tetragonal Ta₃Ge (P4₂/n) by r²SCAN -> net magnetization 0.00 μB per atom
tetragonal PbYBiZrO₆ (P4bm) by r2SCAN+rVV10 -> mass density 7.66 g/cm³, formation energy ΔE_cp relative to the most competing phases 54 meV atom⁻¹, cohesive energy 5.96 eV/atom
cubic manganese orthogermanate (Fd3̄m) by r2SCAN+U -> mass density 5.22 g/cm³, formation energy ΔE_cp relative to the most competing phases 6 meV atom⁻¹; vs observed: Mn2GeO4 (δ, Sr2PbO4 type, Pbam): density = 5.68 g/cm³ (X-ray density)
orthorhombic AuAlTe₂ (Ibam) by r2SCAN+rVV10 -> formation energy from the elements -0.34 eV/atom
AgInAl4Te8 (C2) by HSE -> calculated E_g (direct) 1.23 eV
rhombohedral ScTi₂B₄N (R3m) by r²SCAN -> mass density 4.45 g/cm³, cohesive energy 6.66 eV/atom, DOS at E_F 0.116 per eV per atom
V4Mo (R-3m) by r²SCAN -> formation energy from the elements -0.07 eV/atom
InGa18AlN20 (Pmm2), temperature: 300, bands: hse06, carriers: holes, doping: 19 by r2SCAN's bands fitted to HSE06's (with spin-orbit coupling) -> E_g used (HSE06+SOC) 2.56 eV